Calculated properties

Al_Ga in corundum-type gallium sesquioxide was studied in r2SCAN with HSE06 band edges, where its transition level above valence band (+1/0) equals 0.75 eV and its transition level below conduction band (+1/0) equals 3.87 eV. the Sc2Mn3Ru (20-1) surface (space group C2/m) (terminated by half a layer of Mn over Sc) was studied in r2SCAN meta-GGA, where its moment within spheres of topmost atoms (Mn) equals 4.02 μB. Within r2SCAN meta-GGA, the Na3Ca3InP4 (10-10) surface (space group P6_3mc) (terminated by Ca over 2 Na) is found to have a surface energy of 0.5 J/m². N_O in MgMoO4·H2O (space group P-1) (Wyckoff position 2i (0.41, 0.03, 0.22)) was studied in r2SCAN with HSE06 band edges, where its transition level above valence band (+1/-1) equals 2.84 eV and its transition level below conduction band (+1/-1) equals 2.85 eV. C_O in Ag6Mo10O33 (space group P-1) (Wyckoff position 2i (0.19, 0.18, 0.52)) was studied in HSE06 hybrid DFT, where its transition level above valence band (+2/+1) equals 1.75 eV and its transition level below conduction band (+2/+1) equals 1.37 eV. A dilute Ta solute in Co7NiSi16 (space group Fm-3m) was studied in r2SCAN meta-GGA (remark: it replaces Si; with a chemical potential of -0.25 eV for the replaced atom), where its heat of solution from its element equals 0.35 eV. Within PBE0, the (Ge_Si–Ti_Si) defect complex in beta-trisilicon tetranitride is found to have a transition level above valence band (0/-1) of 4.00 eV. Within r2SCAN meta-GGA, the D03 Fe3Ga (111) surface (terminated by half a layer of Fe over Fe and Ga) is found to have a surface energy of 2.2 J/m².